DFT results

[PET-MAD-S 1.6 (machine-learned potential)] AlGaAs2 [Pmn2_1], (100) surface plane, 10.1 Å slab: surface energy per unit area = 0.77 J/m2
[PBEsol] glaserite-type K3NaSe2O8 [P-3m1], V substituting for Se, 1 in 6: total spin magnetic moment of the cell = 1 Bohr magnetons, highest spin moment of any atom = 0.333 Bohr magnetons